DFT results

## gas-phase reaction HfCl3(NEt2) → HfCl3 + NEt2
ωB97M(2)//PBE0-D3(BJ) results
remark: not checked against measurements
bond dissociation enthalpy at 298 K: 410.4 kJ/mol

## the gas-phase reaction WO2Cl2 → WO2Cl + Cl
ωB97M-V//PBE0-D3(BJ) results
bond dissociation enthalpy at 298 K: 438.9 kJ/mol
Gibbs energy of reaction at 298 K and 1 bar: 394 kJ/mol
Gibbs energy of reaction at 500 K and 1 bar: 364 kJ/mol
Gibbs energy of reaction at 700 K and 1 bar: 335 kJ/mol

## gas-phase reaction TiCl2(NMe2)2 → TiCl(NMe2)2 + Cl
ωB97M-V//PBE0-D3(BJ) results
bond dissociation enthalpy at 298 K: 425.7 kJ/mol
Gibbs energy of reaction at 298 K and 1 bar: 384 kJ/mol
Gibbs energy of reaction at 500 K and 1 bar: 356 kJ/mol
Gibbs energy of reaction at 700 K and 1 bar: 328 kJ/mol

## gas-phase reaction BMe3(C2H4) → BMe3 + C2H4
ωB97M(2)//PBE0-D3(BJ) results
remark: this method missed its lab check; a ligand is only loosely held
bond dissociation enthalpy at 298 K: 3.2 kJ/mol

## gas-phase reaction BHBr2 → BHBr + Br
ωB97M-V//PBE0-D3(BJ) results
remark: not checked against measurements
bond dissociation enthalpy at 298 K: 427.5 kJ/mol
Gibbs energy of reaction at 298 K and 1 bar: 387 kJ/mol
Gibbs energy of reaction at 500 K and 1 bar: 360 kJ/mol
Gibbs energy of reaction at 700 K and 1 bar: 332 kJ/mol

## gas-phase reaction BrF3 → BrF2 + F
CCSD(T)//PBE0-D3(BJ) results
remark: not checked against measurements
bond dissociation enthalpy at 298 K: 228.2 kJ/mol

## gas-phase reaction Nb(O)H3 → Nb(O)H2 + H
r2SCAN-D4//PBE0-D3(BJ) results
remark: not checked against measurements
bond dissociation enthalpy at 298 K: 284.5 kJ/mol

## the gas-phase reaction InF3(NHMe2) → InF3 + HNMe2
ωB97M(2)//PBE0-D3(BJ) results
remark: this method missed its lab check
bond dissociation enthalpy at 298 K: 162.1 kJ/mol

## gas-phase reaction Ga(iPrCp) → Ga + iPrCp
CCSD(T)//PBE0-D3(BJ) results
remark: not checked against measurements
bond dissociation enthalpy at 298 K: 348.8 kJ/mol

## gas-phase reaction AsH2(NHtBu) → AsH2 + NHtBu
ωB97M-V//PBE0-D3(BJ) results
remark: not checked against measurements
bond dissociation enthalpy at 298 K: 245.6 kJ/mol
Gibbs energy of reaction at 298 K and 1 bar: 193 kJ/mol
Gibbs energy of reaction at 500 K and 1 bar: 157 kJ/mol
Gibbs energy of reaction at 700 K and 1 bar: 122 kJ/mol

## gas-phase reaction Al(nacnac)3 → Al(nacnac)2 + nacnac, nacnac: N,N'-dimethyl-2,4-pentanediiminato
ωB97M(2)//PBE0-D3(BJ) results
remark: not checked against measurements; the program warned about an electronic state
bond dissociation enthalpy at 298 K: 365.4 kJ/mol

## gas-phase reaction SiF3(SH) → SiF3 + SH
r2SCAN-D4//PBE0-D3(BJ) results
remark: not checked against measurements
bond dissociation enthalpy at 298 K: 389.3 kJ/mol

## gas-phase reaction TeCl(OEt) → TeCl + OEt
PBE0-D3(BJ) results
remark: not checked against measurements; spin-orbit coupling is treated only roughly
bond dissociation enthalpy at 298 K: 205.3 kJ/mol
reaction entropy at 298 K and 1 bar: 162 J/(mol K)

## gas-phase reaction Fe(CO)4(NMe3) → Fe(CO)4 + NMe3
ωB97M(2)//PBE0-D3(BJ) results
remark: this method missed its lab check; far from the other functionals; a ground state's spin is unsure
bond dissociation enthalpy at 298 K: 201.4 kJ/mol

## gas-phase reaction Ir(nacnac)3 → Ir(nacnac)2 + nacnac, nacnac: N,N'-dimethyl-2,4-pentanediiminato
PBE0-D3(BJ) results
remark: not checked against measurements
bond dissociation enthalpy at 298 K: 346.8 kJ/mol
reaction entropy at 298 K and 1 bar: 270 J/(mol K)

## gas-phase reaction Si(SiH3)(NMe2)3 → Si(SiH3)(NMe2)2 + NMe2
PBE0-D3(BJ) results
remark: not checked against measurements
bond dissociation enthalpy at 298 K: 365.3 kJ/mol
reaction entropy at 298 K and 1 bar: 201 J/(mol K)

## gas-phase reaction V(NtBu)(NMe2)3 → V(NtBu)(NMe2)2 + NMe2
ωB97M-V//PBE0-D3(BJ) results
remark: not checked against measurements; unsure, as CCSD(T) disagrees
bond dissociation enthalpy at 298 K: 266.9 kJ/mol
Gibbs energy of reaction at 298 K and 1 bar: 205 kJ/mol
Gibbs energy of reaction at 500 K and 1 bar: 163 kJ/mol
Gibbs energy of reaction at 700 K and 1 bar: 121 kJ/mol

## gas-phase reaction SbCl2(OEt) → SbCl2 + OEt
r2SCAN-D4//PBE0-D3(BJ) results
remark: not checked against measurements
bond dissociation enthalpy at 298 K: 286.2 kJ/mol

## gas-phase reaction TaMeF4 → TaF4 + Me
ωB97M-V//PBE0-D3(BJ) results
bond dissociation enthalpy at 298 K: 289.6 kJ/mol
Gibbs energy of reaction at 298 K and 1 bar: 244 kJ/mol
Gibbs energy of reaction at 500 K and 1 bar: 212 kJ/mol
Gibbs energy of reaction at 700 K and 1 bar: 179 kJ/mol

## the gas-phase reaction Zr(SiH3)(NMe2)3 → Zr(NMe2)3 + SiH3
CCSD(T)//PBE0-D3(BJ) results
remark: not checked against measurements
bond dissociation enthalpy at 298 K: 281.7 kJ/mol

## gas-phase reaction SnCl3(NEtMe) → SnCl3 + NEtMe
ωB97M-V//PBE0-D3(BJ) results
remark: not checked against measurements
bond dissociation enthalpy at 298 K: 244.9 kJ/mol
Gibbs energy of reaction at 298 K and 1 bar: 188 kJ/mol
Gibbs energy of reaction at 500 K and 1 bar: 148 kJ/mol
Gibbs energy of reaction at 700 K and 1 bar: 109 kJ/mol

## gas-phase reaction Sb(SH)3 → Sb(SH)2 + SH
ωB97M(2)//PBE0-D3(BJ) results
remark: not checked against measurements
bond dissociation enthalpy at 298 K: 251.9 kJ/mol

## the gas-phase reaction IrCp(CO)(thf) → IrCp(thf) + CO, thf: tetrahydrofuran
CCSD(T)//PBE0-D3(BJ) results
remark: not checked against measurements
bond dissociation enthalpy at 298 K: 273.6 kJ/mol

## the gas-phase reaction ZnCl(NHEt) → ZnCl + NHEt
CCSD(T)//PBE0-D3(BJ) results
remark: not checked against measurements
bond dissociation enthalpy at 298 K: 329.5 kJ/mol

## the gas-phase reaction TiCl3(NHMe) → TiCl3 + NHMe
ωB97M-V//PBE0-D3(BJ) results
remark: not checked against measurements; unsure, as CCSD(T) disagrees
bond dissociation enthalpy at 298 K: 295.5 kJ/mol
Gibbs energy of reaction at 298 K and 1 bar: 245 kJ/mol
Gibbs energy of reaction at 500 K and 1 bar: 211 kJ/mol
Gibbs energy of reaction at 700 K and 1 bar: 177 kJ/mol

## gas-phase reaction ZrCl4(NH2Me) → ZrCl4 + MeNH2
ωB97M(2)//PBE0-D3(BJ) results
remark: not checked against measurements
bond dissociation enthalpy at 298 K: 107.3 kJ/mol

## gas-phase reaction CdEt → Cd + Et
r2SCAN-D4//PBE0-D3(BJ) results
bond dissociation enthalpy at 298 K: 28.8 kJ/mol

## gas-phase reaction InCl2(NH2) → InCl2 + NH2
CCSD(T)//PBE0-D3(BJ) results
remark: not checked against measurements
bond dissociation enthalpy at 298 K: 289.5 kJ/mol

## gas-phase reaction MoOCl3 → MoCl3 + O
r2SCAN-D4//PBE0-D3(BJ) results
remark: not checked against measurements
bond dissociation enthalpy at 298 K: 613.5 kJ/mol

## the gas-phase reaction CoCl2(AsH3) → CoCl2 + AsH3
PBE0-D3(BJ) results
remark: this method missed its lab check
bond dissociation enthalpy at 298 K: 52.2 kJ/mol
reaction entropy at 298 K and 1 bar: 108 J/(mol K)

## gas-phase reaction YCp2(iPr) → YCp2 + iPr
CCSD(T)//PBE0-D3(BJ) results
remark: not checked against measurements; the program warned about an electronic state
bond dissociation enthalpy at 298 K: 261.7 kJ/mol

## gas-phase reaction Ge(NMe2)3(OiPr) → Ge(NMe2)2(OiPr) + NMe2
r2SCAN-D4//PBE0-D3(BJ) results
remark: not checked against measurements
bond dissociation enthalpy at 298 K: 266.5 kJ/mol